{"compound": "YIrO₄", "space_group": "P2₁/c, No. 14", "method": "DFT-r2SCAN", "per cent change in a-axis length for a unit-cell volume change of 1 per cent": 0.51, "Δb/b (%) per 1% ΔV/V": 0.21, "percent change in lattice parameter c per 1% change in volume": 0.31}
{"compound": "Cu₂HgSnTe₃S", "space_group": "Cm, No. 8", "method": "r2SCAN + spin-orbit coupling", "remark": "The undoped crystal's own electrons and holes change the coefficient by 10 μV/K or more up to 10²⁰ per cm³ at 300 K, up to 10²⁰ at 600 K and up to 10²⁰ at 900 K, and the second set's often at heavier doping and lower temperature too. Those values, of which some even have their sign reversed, hang on the overlap, and on giving electrons and holes the same relaxation time. r2SCAN can close a real gap. HSE06 gives these bands a gap of 0.25 eV", "intrinsic carrier conc. (T = 300 K) [cm^-3]": 2.4e+19, "intrinsic carrier conc. (T = 600 K) [cm^-3]": 3.8e+19, "intrinsic carrier conc. (T = 900 K) [cm^-3]": 6.2e+19}
{"compound": "Hg₂ZnTe₃", "space_group": "Cc, No. 9", "system": "electrons", "method": "r2SCAN + spin-orbit coupling", "remark": "The undoped crystal's own electrons and holes change the coefficient by 10 μV/K or more up to 10¹⁸ per cm³ at 600 K and up to 10¹⁹ at 900 K, and the second set's often at heavier doping and lower temperature too. Those values hang on the gap, and on giving electrons and holes the same relaxation time. r2SCAN usually makes a gap too narrow. HSE06 gives these bands a gap of 0.38 eV", "thermopower S with 1e+18 carriers/cm³ at 900 K [μV K⁻¹]": -74, "thermopower S with 1e+19 carriers/cm³ at 900 K [μV K⁻¹]": -98}
{"compound": "SrAlTaO₅", "space_group": "C2/c, No. 15", "system": "at 300 K", "method": "DFT-r2SCAN", "intragranular κ_lat along the a axis (grain size 100 nm) [W/(m K)]": 3.4, "b-axis lattice thermal conductivity of a single 100 nm grain [W/(m K)]": 2.3, "lattice thermal conductivity along the c axis within a single 100 nm grain [W/(m K)]": 3.7}
{"compound": "ordered BeGe₀.₅Si₀.₅P₂", "space_group": "I4̄, No. 82", "method": "DFT-r2SCAN", "centroid of the Be-projected phonon DOS [cm^-1]": 511, "centroid of the Ge-projected phonon DOS [cm^-1]": 207, "centroid of the Si-projected phonon DOS [cm^-1]": 367, "centroid of the P-projected phonon DOS [cm^-1]": 321}
{"compound": "ordered AgGa₀.₅Al₀.₅Se₂", "space_group": "I4̄, No. 82", "system": "at 300 K", "method": "r2SCAN+rVV10", "cubic anharmonic force as a percentage of the harmonic force at classical thermal displacements": 21, "100 × τ_4ph⁻¹/τ_total⁻¹ for heat-carrying modes": 35, "percentage contribution of tunneling to thermal conductivity": 20}
{"compound": "Mg₁₀Si₃O₁₄F₄", "space_group": "Pnnm, No. 58", "method": "DFT-r2SCAN", "pressure derivative of the highest mode frequency [cm-1/GPa]": 5.2, "mode Grüneisen parameter γ(ω_max)": 0.82, "minimum mode Grüneisen parameter for frequencies at or above 50 cm-1": -0.1, "bulk modulus (K) [GPa]": 153}
{"compound": "AgIn3P2Se2", "space_group": "P-4m2", "method": "r2SCAN+rVV10 and r2SCAN", "elastic tensor component C11 [GPa]": 99.6, "elastic tensor component C12 [GPa]": 33.4, "elastic tensor component C13 [GPa]": 52.2, "elastic tensor component C33 [GPa]": 81.4, "elastic tensor component C44 [GPa]": 21.9, "elastic tensor component C66 [GPa]": 13.1}
{"compound": "BiCd₄O(BO₃)₃", "space_group": "Cm, No. 8", "method": "DFT-r2SCAN", "remark": "has imaginary modes; without LO-TO splitting", "highest-frequency Γ mode without LO–TO splitting [cm^-1]": 1341}
{"compound": "SrTi₄(AsO₄)₆", "space_group": "R3̄, No. 148", "method": "DFT-r2SCAN", "mean force-constant self-term for Sr [N/m]": 96, "mean force-constant self-term for Ti [N/m]": 359, "mean force-constant self-term for As [N/m]": 774, "mean force-constant self-term for O [N/m]": 276}
{"compound": "NdSF", "space_group": "P4/nmm", "system": "holes", "method": "r2SCAN + spin-orbit coupling", "thermopower S with 1e+18 carriers/cm³ at 600 K [μV K⁻¹]": 646, "thermopower S with 1e+19 carriers/cm³ at 600 K [μV K⁻¹]": 450, "thermopower S with 1e+20 carriers/cm³ at 600 K [μV K⁻¹]": 263, "thermopower S with 1e+21 carriers/cm³ at 600 K [μV K⁻¹]": 126}
{"compound": "Cu₂BeGeTe₄", "space_group": "I4̄, No. 82", "method": "r2SCAN+rVV10", "highest lattice vibrational frequency [cm^-1]": 458, "highest zone-centre LO frequency [cm^-1]": 451, "mean phonon frequency [cm^-1]": 169, "Debye temperature from the mean lattice vibrational frequency [K]": 324, "widest phononic band gap [cm^-1]": 185, "E_ZPE [meV per atom]": 31.4}
{"compound": "2H-LiNbS2", "space_group": "P63/mmc", "system": "electrons", "method": "r2SCAN + spin-orbit coupling", "remark": "The undoped crystal's own electrons and holes change the coefficient by 10 μV/K or more up to 10¹⁹ per cm³ at 900 K, and the second set's often at heavier doping and lower temperature too. Those values hang on the gap, and on giving electrons and holes the same relaxation time. r2SCAN usually makes a gap too narrow. HSE06 gives these bands a gap of 1.13 eV", "maximum PF/τ at room temperature [×10¹⁰ W/(m K² s)]": 19, "maximum PF/τ at 600 K [×10¹⁰ W/(m K² s)]": 53, "maximum PF/τ at 900 K [×10¹⁰ W/(m K² s)]": 82}
{"compound": "Tl₂Fe₃S₄", "space_group": "Ibam, No. 72", "method": "DFT-r2SCAN", "remark": "without LO-TO splitting", "highest-frequency Γ mode without LO–TO splitting [cm^-1]": 345}
{"compound": "VP₂O₆", "space_group": "C2/c, No. 15", "method": "DFT-HSE06", "electronic part of the relative permittivity (ε_el)": 2.78, "index of refraction": 1.67, "optical anisotropy Δn": 0.024, "sub-bandgap reflectance": 0.063, "electronic polarizability [Å³ per formula unit]": 9.35}
{"compound": "Fe3Ge2O8", "space_group": "P21/c", "system": "at 600 K", "method": "r2SCAN+U", "phononic part of the thermal conductivity for heat flow along the crystallographic a axis [W/(m K)]": 3.3, "lattice thermal conductivity κ_l in the b direction [W/(m K)]": 3.9, "c-axis lattice thermal conductivity [W/(m K)]": 3.3}
{"compound": "MgMn3Se4", "space_group": "Pmn21", "system": "at 300 K", "method": "r2SCAN+rVV10", "50% quantile of the κ_L-weighted phonon frequency distribution [cm^-1]": 35, "90% quantile of the κ_L-weighted phonon frequency distribution [cm^-1]": 76}
{"compound": "Al₂Te₅", "space_group": "C2/m, No. 12", "system": "at 600 K", "method": "r2SCAN+rVV10", "intragranular κ_lat along the a axis (grain size 100 nm) [W/(m K)]": 0.29, "b-axis lattice thermal conductivity of a single 100 nm grain [W/(m K)]": 2.7, "lattice thermal conductivity along the c axis within a single 100 nm grain [W/(m K)]": 0.46}
{"compound": "ScSe₂", "space_group": "C2/m, No. 12", "system": "electrons", "method": "HSE06 + spin-orbit coupling", "thermopower S with 1e+18 carriers/cm³ at room temperature [μV K⁻¹]": -554, "thermopower S with 1e+19 carriers/cm³ at room temperature [μV K⁻¹]": -357, "thermopower S with 1e+20 carriers/cm³ at room temperature [μV K⁻¹]": -172, "thermopower S with 1e+21 carriers/cm³ at room temperature [μV K⁻¹]": -39}
{"compound": "Mg₅ZnO₆", "space_group": "C2/m, No. 12", "system": "Zn 2p core level, reference: zinc, in space group 194", "method": "DFT-r2SCAN", "core-level-to-VBM binding energy difference [eV]": 1019.90, "core-level ΔE_b [eV]": -1.90, "initial-state contribution to the binding energy shift [eV]": -4.34, "final-state contribution to the core-level shift [eV]": 2.44}
{"compound": "ordered W₀.₂₅Mo₀.₇₅SeS", "space_group": "P3m1, No. 156", "method": "r2SCAN+rVV10 and r2SCAN", "elastic tensor component C11 [GPa]": 214, "elastic tensor component C12 [GPa]": 52.2, "elastic tensor component C13 [GPa]": 10.9, "elastic tensor component C33 [GPa]": 48.2, "elastic tensor component C44 [GPa]": 15.5, "elastic tensor component C14 [GPa]": 0.0}
{"compound": "MoPt", "space_group": "Pmma, No. 51", "method": "DFT-r2SCAN", "volume per atom [Å³/atom]": 15.1}
{"compound": "TlPd3O4", "space_group": "Fm-3m", "method": "DFT-r2SCAN", "root-mean-square displacement of Tl along one axis at 298 K [Å]": 0.161, "root-mean-square displacement of Pd along one axis at 298 K [Å]": 0.067, "root-mean-square displacement of O along one axis at 298 K [Å]": 0.075}
{"compound": "Cs₂Sn₃Sb₂S₁₀", "space_group": "P2₁/c, No. 14", "method": "r2SCAN+rVV10", "root-mean-square displacement of Cs along one axis at 0 K [Å]": 0.051, "root-mean-square displacement of Sn along one axis at 0 K [Å]": 0.042, "root-mean-square displacement of Sb along one axis at 0 K [Å]": 0.044, "root-mean-square displacement of S along one axis at 0 K [Å]": 0.058}
{"compound": "Mo2SeS3", "space_group": "P-6m2", "method": "r2SCAN+rVV10 and r2SCAN", "maximum longitudinal piezoelectric modulus e [C/m2]": 0.00, "effective d_33 along the optimum direction [pC/N]": 0.0, "highest piezoelectric d constant for shear deformation [pC/N]": 0.0, "absolute value of the hydrostatic piezoelectric charge coefficient [pC/N]": 0.0, "maximum longitudinal piezoelectric voltage coefficient g_33* [mV m/N]": 0.1, "max. thickness-mode k² [%]": 0.0}
{"compound": "Sc₃CuO", "space_group": "Cmcm, No. 63", "method": "DFT-r2SCAN", "T_c using a Morel–Anderson pseudopotential μ* of 0.10 [K]": 2.8, "T_c using a Morel–Anderson pseudopotential μ* of 0.16 [K]": 0.86}
{"compound": "Ba₂BiFeS₅", "space_group": "Pnma, No. 62", "system": "at 600 K", "method": "r2SCAN+rVV10", "frequency at which the normalised accumulated lattice thermal conductivity for 100 nm crystallites reaches 50% [cm^-1]": 32, "frequency at which the normalised accumulated lattice thermal conductivity for 100 nm crystallites reaches 90% [cm^-1]": 81}
{"compound": "Zr₂TiNi₄Sb₄", "space_group": "I4̄2m, No. 121", "system": "electrons", "method": "r2SCAN + spin-orbit coupling", "remark": "The undoped crystal's own electrons and holes change the coefficient by 10 μV/K or more up to 10¹⁸ per cm³ at 600 K and up to 10¹⁹ at 900 K, and the second set's often at heavier doping and lower temperature too. Those values hang on the gap, and on giving electrons and holes the same relaxation time. HSE06 gives these bands a gap of 0.69 eV", "maximum PF/τ at room temperature [×10¹⁰ W/(m K² s)]": 14, "maximum PF/τ at 600 K [×10¹⁰ W/(m K² s)]": 42, "maximum PF/τ at 900 K [×10¹⁰ W/(m K² s)]": 68}
{"compound": "rhombohedral bismuth telluride", "system": "holes", "method": "HSE06 + spin-orbit coupling", "thermopower S with 1e+18 carriers/cm³ at 600 K [μV K⁻¹]": 18, "thermopower S with 1e+19 carriers/cm³ at 600 K [μV K⁻¹]": 94, "thermopower S with 1e+20 carriers/cm³ at 600 K [μV K⁻¹]": 168, "thermopower S with 1e+21 carriers/cm³ at 600 K [μV K⁻¹]": 72}
{"compound": "Sr2YRuO6", "space_group": "P21/c", "system": "at 600 K", "method": "DFT-r2SCAN", "intragranular κ_lat along the a axis (grain size 100 nm) [W/(m K)]": 1.5, "b-axis lattice thermal conductivity of a single 100 nm grain [W/(m K)]": 1.5, "lattice thermal conductivity along the c axis within a single 100 nm grain [W/(m K)]": 1.6}
{"compound": "germanium selenide", "space_group": "R3̄m, No. 166", "system": "at 600 K", "method": "r2SCAN+rVV10", "intragranular κ_lat along the a axis (grain size 100 nm) [W/(m K)]": 3.0, "b-axis lattice thermal conductivity of a single 100 nm grain [W/(m K)]": 3.0, "lattice thermal conductivity along the c axis within a single 100 nm grain [W/(m K)]": 0.35}
{"compound": "elpasolite cesium sodium yttrium fluoride", "space_group": "Fm3̄m, No. 225", "method": "DFT-r2SCAN", "vibrational free energy at 50 K [meV per atom]": 34, "vibrational free energy at 100 K [meV per atom]": 29, "vibrational free energy at 200 K [meV per atom]": 9, "vibrational free energy at 298 K [meV per atom]": -21, "vibrational free energy at 600 K [meV per atom]": -157, "vibrational free energy at 1000 K [meV per atom]": -396}